| Crystal | System | Functional | Remark | Result |
|---|---|---|---|---|
| host nitrogen atom close to the Si4O5N2/Si(001) interface | 0.1 Å into the amorphous Si4O5N2 from interface 2, total charge +1, reaction: H in a bond of the channel → H on the interface's N | r2SCAN + transition-state theory with a kT/h prefactor | one path at one site in one model; the reactants have a lower arrangement; not checked against measurements | decadic logarithm of the forward rate constant in 1/s, corrected for zero-point energy, at 125 °C -3.0; decadic logarithm of the forward rate constant in 1/s, corrected for zero-point energy, at 400 °C 3.7 |
| an O vacancy near the interface of SiO2 on Si0.75Ge0.25(001) strained to Si | 2.0 Å into the amorphous SiO2 from interface 1, total charge 0, reaction: Si-Si + NH3 → Si-NH2 + H-Si | RPBE + transition-state theory with a kT/h prefactor | one path at one site in one model; an end point may not be fully relaxed; may include a change elsewhere in the stack; more than one step, with one saddle converged; not checked against measurements | decadic logarithm of the forward rate constant in 1/s, corrected for zero-point energy, at 125 °C 1.6; decadic logarithm of the forward rate constant in 1/s, corrected for zero-point energy, at 400 °C 6.5 |
| intact Si–O bond near the interface between HfSiO4 and Si(001) | 0.1 Å into the Si from interface 1, the upper (001) face of Si against HfSiO4, total charge 0, reaction: Si-O + H2 → Si-H + H-O | RPBE + transition-state theory with a kT/h prefactor | one path at one site in one model; not checked against measurements | decadic logarithm of the forward rate constant in 1/s, corrected for zero-point energy, at 125 °C -14.5; decadic logarithm of the forward rate constant in 1/s, corrected for zero-point energy, at 400 °C -3.0; log10 of the reverse-reaction rate per second with zero-point vibrational energy correction, 125 °C 1.3; log10 of the reverse-reaction rate per second with zero-point vibrational energy correction, 400 °C 6.3 |
| O-vacancy defect near the interface between SiO2 and Si(110) | 0.7 Å into the amorphous SiO2 from interface 1, total charge 0, reaction: Si-Si + H2 → Si-H + H-Si | r2SCAN+rVV10 + transition-state theory with a kT/h prefactor | one path at one site in one model; may include a change elsewhere in the stack; not checked against measurements | decadic logarithm of the forward rate constant in 1/s, corrected for zero-point energy, at 125 °C -6.4; decadic logarithm of the forward rate constant in 1/s, corrected for zero-point energy, at 400 °C 1.7; log10 of the reverse-reaction rate per second with zero-point vibrational energy correction, 125 °C -15.4; log10 of the reverse-reaction rate per second with zero-point vibrational energy correction, 400 °C -3.6 |
| near-interface Ge dangling bond with three Ge back-bonds at GeO2/Ge(001) | 0.9 Å into the Ge from interface 1, total charge 0, reaction: Ge-H → bare Ge + H in a nearby bond | r2SCAN + transition-state theory with a kT/h prefactor | one path at one site in one model; not checked against measurements | decadic logarithm of the forward rate constant in 1/s, corrected for zero-point energy, at 125 °C -10.8; decadic logarithm of the forward rate constant in 1/s, corrected for zero-point energy, at 400 °C -0.9; log10 of the reverse-reaction rate per second with zero-point vibrational energy correction, 125 °C 4.0; log10 of the reverse-reaction rate per second with zero-point vibrational energy correction, 400 °C 7.8 |
| a Si dangling bond (backed by two Si and one O) near the interface of HfO2 on Si(001) | 0.4 Å into the Si from interface 1, the upper (001) face of Si against HfO2, total charge -1, reaction: Si-H + H in a bond of the channel → bare Si + H2 | HISS + transition-state theory with a kT/h prefactor | one path at one site in one model; the bonds that change differ from those named; the same calculation in HSE06 missed its lab check | decadic logarithm of the forward rate constant in 1/s, corrected for zero-point energy, at 125 °C -1.6; decadic logarithm of the forward rate constant in 1/s, corrected for zero-point energy, at 400 °C 4.6; log10 of the reverse-reaction rate per second with zero-point vibrational energy correction, 125 °C 6.1; log10 of the reverse-reaction rate per second with zero-point vibrational energy correction, 400 °C 9.1 |
| regular Si-Si bond near the interface of SiO2 on relaxed Si0.5Ge0.5(001) | 0.7 Å into the Si0.5Ge0.5 from interface 2, total charge 0, reaction: Si-Si + HF → Si-F + H-Si | r2SCAN+rVV10 + transition-state theory with a kT/h prefactor | one path at one site in one model; not checked against measurements | decadic logarithm of the forward rate constant in 1/s, corrected for zero-point energy, at 125 °C -4.0; decadic logarithm of the forward rate constant in 1/s, corrected for zero-point energy, at 400 °C 3.2; log10 of the reverse-reaction rate per second with zero-point vibrational energy correction, 125 °C -7.6; log10 of the reverse-reaction rate per second with zero-point vibrational energy correction, 400 °C 1.0 |
| a Si dangling bond (backed by two Si and one O) near the interface of Al2O3 on Si(001) | 0.6 Å into the Si from interface 2, the lower (001) face of Si against Al2O3, total charge 0, reaction: Si-H + HF → Si-F + H2 | HISS + transition-state theory with a kT/h prefactor | one path at one site in one model; r2SCAN's zero-point terms may not suit the hybrids; not checked against measurements | decadic logarithm of the forward rate constant in 1/s, corrected for zero-point energy, at 125 °C 6.3; decadic logarithm of the forward rate constant in 1/s, corrected for zero-point energy, at 400 °C 9.2; log10 of the reverse-reaction rate per second with zero-point vibrational energy correction, 125 °C -8.7; log10 of the reverse-reaction rate per second with zero-point vibrational energy correction, 400 °C 0.3 |